First-principles data

When the reaction O-H* + Hf(OtBu)4 → O-Hf(OtBu)3* + tBuOH (Hf(OtBu)4 = tetrakis(tert-butoxo)hafnium) at a full inhibitor layer of (dimethylamino)trimethylsilane (bound by SiMe3(NMe2) + H* → SiC3H9* + C2H7N; 2.5 per nm²) on a-HfO2 with a surface OH coverage of 6.7 per nm² (1.19 nm² surface unit cell, gas-phase pressure of 10 Pa) is calculated with transition-state theory on ωB97M-V//r²SCAN+rVV10 (remark: not checked against measurements; a surface atom is drawn up, over an unknown barrier; from a constrained structure, not a true saddle; one patch of a glass that a learned potential made; the top may be a constrained point on the way into the layer; with estimated vibrations), the log10 of the reverse rate constant in s⁻¹ (250 °C) is 9.1 and the log10 of the reaction probability per collision (250 °C) is -14.6. When an O atom (neighbours In at 2.06 Å (which has 4 O), In at 2.21 Å (4 O), In at 2.24 Å (5 O); 2.84 Å from the defect) at an O vacancy (charge 0; the missing O was bonded to 3 In; nearest metals In at 1.7 Å, In at 2.0 Å, In at 2.6 Å, In at 3.8 Å and In at 3.8 Å) in amorphous In2O3 is calculated with LAK with a full core hole on r²SCAN geometries (remark: such values missed their lab check; a learned potential made the glass; it may ionize in a larger cell), the shift of the onset of the O K-edge absorption (relative to the same atom without the defect) is -0.83 eV and the shift of the centroid of the O K-edge absorption (relative to the same atom without the defect) is 0.06 eV. We ran r²SCAN on r²SCAN+rVV10 geometries on one CO molecule in amorphous SiO2 structure of typical density obtained via bond-switching moves (one cell, at the bottleneck, ring composition Si10O10, d(center–nearest atom, pristine glass) = 2.5 Å, contact d_min(O···O) = 2.68 Å) (remark: not checked against measurements; the glass is a bond-switching model) and found that its barrier to permeation (highest point of the easiest path through the glass, relative to the free gas) is 0.48 eV and its barrier to diffusion (highest point of the easiest path through the glass, relative to the lowest site) is 0.59 eV. When the gas-phase reaction PCl5 → PCl4 + Cl is calculated with a collision-limit estimate on ωB97M(2)//PBE0-D3(BJ) (remark: not checked against measurements), the log10 of an upper bound on the high-pressure rate constant in s⁻¹ (200 °C) is -7.5, the log10 of an upper bound on the high-pressure rate constant in s⁻¹ (300 °C) is -3.0 and the log10 of an upper bound on the high-pressure rate constant in s⁻¹ (400 °C) is 0.2. When the V–Ta pair (neutral atoms, isolated) (head-on impact, CM-frame energies, lowest electronic state obtained) is calculated with scalar-relativistic r²SCAN (remark: not checked against measurements; r2SCAN's free V atom has a configuration that isn't the lowest in CCSD(T); lacks spin-orbit coupling, which matters here), the distance of closest approach (at 1 eV) is 1.597 Å, the distance of closest approach (at 3 eV) is 1.537 Å, the distance of closest approach (at 10 eV) is 1.417 Å, the distance of closest approach (at 30 eV) is 1.252 Å and the distance of closest approach (at 100 eV) is 1.035 Å. When an O atom (bonded to 2 In, 1 Ga and 1 Zn at 1.86 to 2.53 Å) in amorphous InGaZnO4 of low density (5.24 g/cm³) (defect-free, quenched sample 3) is calculated with LAK on r²SCAN geometries (remark: such values missed their lab check; a learned potential made the glass), the quadrupole coupling C_Q of ¹⁷O is -3.43 MHz. When the Ge_Si–Ga_Si complex in diamond cubic silicon [Fd-3m, cubic] (charge -1, atom: Ga with 3 Si at 2.38 Å and 1 Ge at 2.42 Å, part of the defect) is calculated with HSE06 ΔSCF on r²SCAN geometries (remark: such values missed their lab check, which had only other elements; one k-point can split like atoms by about 0.3 eV), the core-level Ga 2p binding-energy shift (relative to Ga on Si's site at charge -1) is 0.03 eV. We ran rev-vdW-DF2 on r²SCAN+rVV10 geometries on one Sr atom on a perfect, vacancy-free 1T-SnS2 ML sheet (freestanding) (remark: not checked against measurements; a trap on the path costs more to leave) and found that its barrier to pass through the sheet from where it lands is 2.04 eV.